Formula	Symmetry	System	Functional	Remark	Result
CsF2	I4/mmm	-	DFT-r2SCAN	without LO-TO splitting	highest optical phonon frequency at Γ 320 cm^-1
monoclinic Ge5SSeTe3	Cm	+1% biaxial strain in the (001) plane	DFT-r2SCAN	-	min. optical phonon freq. at Γ (imag. as negative) 36.55 cm^-1
rhombohedral Cd4HgSSe4	R3m	+1.6% biaxial strain in the (0001) plane, other dimensions held	DFT-HSE06	-	theoretical band gap 0.90 eV
cubic TaNiCo4	F-43m	-	EAM (force field)	without LO-TO splitting	highest optical phonon frequency at Γ 468 cm^-1
monoclinic Ga4N3As	Cm	-	DFT-HSE06	-	mean atomic volume 13.9 A^3/atom
trigonal SrSc2TiO6	P-3m1	on the lattice of SrSc2HfO6	DFT-HSE06	-	theoretical band gap 3.15 eV
rhombohedral Ba2AgSb	R3m	-	DFT-r2SCAN	without LO-TO splitting	highest optical phonon frequency at Γ 109 cm^-1
orthorhombic BTe	Fmm2	on the lattice of BSe	r²SCAN+D4	-	near-Fermi-level density of states (DOS, window half-width ≈ 0.2 eV) 0.087 states/eV per atom
monoclinic Ca2PbBr6	C2/m	+2.4% biaxial strain in the (001) plane, other dimensions held	r²SCAN+D3(BJ)	-	min. optical phonon freq. at Γ (imag. as negative) 14.32 cm^-1
orthorhombic Al3B2As5	Imm2	on the lattice of Ga3B2As5	BEEF-vdW	-	theoretical smallest valence-to-conduction band gap at the same k-point 0.951 eV
orthorhombic In2Ga3BP6	Pmm2	-	GFN1-xTB (tight binding)	without LO-TO splitting	highest optical phonon frequency at Γ 565 cm^-1
monoclinic MgCdHg2Te4	Cm	-	DFT-r2SCAN	-	electron effective mass 0.04 m₀